{"formula": "CdZnSSe", "sg": "Pmm2", "case": "neutral Zn vacancy (site 3 of 3), 24-atom cell, from the pure elements", "xc": "r²SCAN+D3(BJ)-ATM", "E_f [eV]": 4.15}
{"formula": "ZrTiZn4", "sg": "F-43m, #216", "case": "neutral Zr monovacancy, relative to the pure elements, supercell of 24 atoms", "xc": "SevenNet-l3i5 (machine-learned potential)", "E_f [eV]": 2.30}
{"formula": "TiCo2Cu", "sg": "P4/mmm, #123", "case": "neutral Co monovacancy, relative to the pure elements, supercell of 32 atoms", "xc": "r²SCAN+rVV10", "remark": "doubtful", "E_f [eV]": 1.70}
{"formula": "AlPSSe3", "sg": "P1", "case": "neutral Se-on-S antisite, 36-atom cell, from the pure elements", "xc": "vdW-DF-cx", "remark": "doubtful: it includes the strain energy of another functional's geometry", "E_f [eV]": 0.44}
{"formula": "Cd3ZnSTe3", "sg": "Amm2", "case": "neutral Zn-on-S antisite, 32-atom cell, from the pure elements", "xc": "HSE06", "remark": "doubtful: it includes the strain energy of another functional's geometry", "E_f [eV]": 3.30}
{"formula": "Mo2Ru3Si3Ge2", "sg": "P2/m, #10", "case": "neutral Ru monovacancy (next to 2 Ge, 2 Mo, 4 Ru and 6 Si), relative to the pure elements, supercell of 30 atoms", "xc": "vdW-DF3-opt2", "remark": "doubtful: it includes the strain energy of another functional's geometry", "E_f [eV]": 1.78}
{"formula": "TaW", "sg": "P-1, #2", "case": "neutral interstitial N atom, W-rich environment, 32 atoms per supercell", "xc": "HSE06", "remark": "doubtful: it includes the strain energy of another functional's geometry", "E_f [eV]": -2.19}
{"formula": "In9Sn2Bi", "sg": "P4/mmm, #123", "case": "neutral In monovacancy (site 1 of 4), relative to the pure elements, supercell of 24 atoms", "xc": "HSE06", "remark": "doubtful: it includes the strain energy of another functional's geometry", "E_f [eV]": 0.38}
{"formula": "Rb2OsF2Cl4", "sg": "C2/m, #12", "case": "neutral Cl monovacancy, relative to the pure elements, supercell of 36 atoms", "xc": "PBEsol", "E_f [eV]": 2.89}
{"formula": "Ta2W3", "sg": "R-3m, #166", "case": "neutral W monovacancy (next to 6 Ta and 2 W), Ta-rich environment, 35 atoms per supercell", "xc": "vdW-DF3-opt1", "remark": "doubtful: it includes the strain energy of another functional's geometry", "E_f [eV]": 3.40}
{"formula": "BaTeI", "sg": "C2/m, #12", "case": "neutral I-on-Te antisite, relative to the pure elements, supercell of 30 atoms", "xc": "r²SCAN+SOC", "remark": "doubtful: it includes the strain energy of another functional's geometry", "E_f [eV]": -0.31}
{"formula": "In5GaP4As2", "sg": "P3m1, #156", "case": "neutral interstitial O atom, relative to the pure elements, supercell of 36 atoms", "xc": "HSE06", "remark": "doubtful: it includes the strain energy of another functional's geometry", "E_f [eV]": -1.23}
{"formula": "Ca2Pd3Zn", "sg": "R-3m", "case": "neutral Ca vacancy, 24-atom cell, from the pure elements", "xc": "r2SCAN", "E_f [eV]": 1.36}
{"formula": "CsRbPdS2", "sg": "Imm2", "case": "neutral Li interstitial, 35-atom cell, from the pure elements", "xc": "LDA", "remark": "doubtful: it includes the strain energy of another functional's geometry", "E_f [eV]": 0.16}
{"formula": "V3Pd2", "sg": "I4/mmm, #139", "case": "neutral interstitial O atom, relative to the pure elements, supercell of 25 atoms", "xc": "OFR2", "remark": "doubtful: it includes the strain energy of another functional's geometry", "E_f [eV]": -0.68}
{"formula": "InAlPSb", "sg": "Pmm2, #25", "case": "neutral Sb-on-P antisite (site 2 of 3), relative to the pure elements, supercell of 24 atoms", "xc": "r²SCAN+rVV10", "remark": "doubtful: it includes the strain energy of another functional's geometry", "E_f [eV]": 0.70}
{"formula": "Ga3AlP2As2", "sg": "Fmm2, #42", "case": "neutral As-on-P antisite, relative to the pure elements, supercell of 32 atoms", "xc": "rMS-RPBEl", "remark": "doubtful: it includes the strain energy of another functional's geometry", "E_f [eV]": 0.20}
{"formula": "Ga7AlN6P2", "sg": "P3m1, #156", "case": "neutral P monovacancy (next to 4 Ga), relative to the pure elements, supercell of 48 atoms", "xc": "HSE06", "remark": "doubtful: it includes the strain energy of another functional's geometry", "E_f [eV]": -0.20}
{"formula": "Ba3Ti2InO9", "sg": "P-3m1, #164", "case": "neutral Ti monovacancy, relative to the pure elements, supercell of 30 atoms", "xc": "MS0", "remark": "doubtful: it includes the strain energy of another functional's geometry", "E_f [eV]": 14.08}
{"formula": "MgLa2Rh4Si3", "sg": "P-4m2, #115", "case": "neutral Si monovacancy (5-fold site), relative to the pure elements, supercell of 30 atoms", "xc": "vdW-DF", "remark": "doubtful: it includes the strain energy of another functional's geometry", "E_f [eV]": 2.49}
{"formula": "Cd6S2SeTe3", "sg": "P3m1, #156", "case": "neutral Te-on-Cd antisite (site 2 of 6), relative to the pure elements, supercell of 36 atoms", "xc": "HSE06", "E_f [eV]": 3.03}
{"formula": "GdBiO3", "sg": "Cm, #8", "case": "neutral Gd monovacancy, relative to the pure elements, supercell of 30 atoms", "xc": "MS1", "remark": "doubtful: it includes the strain energy of another functional's geometry", "E_f [eV]": 10.91}
{"formula": "RhPtNi2Ge2", "sg": "P4mm", "case": "neutral Rh vacancy, 24-atom cell, from the pure elements", "xc": "PET-OMat-S (machine-learned potential)", "E_f [eV]": 0.91}
{"formula": "Rb3MnH5", "sg": "I4/mcm", "case": "neutral H vacancy (1-fold site), 36-atom cell, from the pure elements", "xc": "PBEsol", "remark": "not the ground state", "E_f [eV]": 1.10}